DFT results

HgF$_2$ (space group Pnma, orthorhombic) by r2SCAN meta-GGA => E$_{form}$ -1.60 eV per atom; vs observed: HgF2 (Fm-3m): formation enthalpy -400 kJ/mol, or -1.38 eV/atom (298 K)